DFT results

GGA-PBEsol gives rhombohedral Li4Rh2CdPb (R3m) a calculated band gap of 0.00 eV. PET-OMat-S (machine-learned potential) predicts that trigonal GaAlAs2 (P3m1) has an incompressibility of 63 GPa. GGA-PBEsol predicts that cubic PbSrRu2O6 (Fm-3m) (at 6 GPa) (remark: doubtful: the k-mesh, or the interpolation on it, may be too coarse) has a net spin moment of 0.32 μ_B/atom. GGA-PBEsol predicts that orthorhombic WMo (Cmmm) has a mean atomic volume of 15.5 A^3/atom. GGA-PBEsol gives cubic LaGdB12 (Fm-3m) (-1% uniaxial strain along [110]) an electronic DOS in a window of about ±0.4 eV centered on the Fermi energy of 0.356 states/eV per atom, a spin polarization around the Fermi energy of -68.07 %, a largest single-site spin moment (m_max) of 6.620 μ_B, a strain energy Es of 0.725 meV per atom and a uniaxial stress σ (positive in tension) of -2.269 GPa. PBEsol+D4 gives B1 CaO (+2% biaxial strain in the (001) plane) a strain energy Es of 8.161 meV per atom and a mean in-plane stress σ∥ (positive = tensile) of 4.649 GPa. PET-MAD-S 1.6 (machine-learned potential) gives CsSnI2Br perovskite (P4/mmm) (-1.5% uniaxial strain along [100]) a mean atomic volume of 44.6 A^3/atom. LDA (VWN) gives tetragonal WAs (I41md) an electronic DOS in a window of about ±0.2 eV centered on the Fermi energy of 0.635 states/eV per atom and an average band velocity magnitude at EF of 4.053 10⁵ m/s. r2SCAN+D3(BJ) gives trigonal Al4Se3S (P3m1) a calculated band gap of 1.52 eV. PET-OMat-S (machine-learned potential) predicts that LiAgCuTe2 (C2/m) has a mean atomic volume of 27.0 A^3/atom. DFT-LDA predicts that hexagonal NbMo2ReS8 (P-6m2) has a net spin moment of 0.00 μ_B/atom. GGA-PBEsol gives tetragonal MgCdGe2P4 (I-4) (-1.2% biaxial strain in the (001) plane) an εzz (z normal to the (001) plane) of 1.513 %. HSE gives trigonal Rb4TiPtBr12 (P-3m1) a calculated smallest valence-to-conduction band gap at the same k-point of 2.446 eV. GW (G0W0 from PBE) gives thortveitite-type Mg2As2O7 (C2/m) a calculated smallest valence-to-conduction band gap at the same k-point of 5.803 eV. GGA-PBEsol gives HfNiSi (F-43m) (at 16 GPa) a softest optical mode frequency at q = 0 (negative if unstable) of 281.5 cm⁻¹. PBE+D3(BJ) gives hexagonal InGaSe2 (P-6m2) an E_f of -0.50 eV/atom.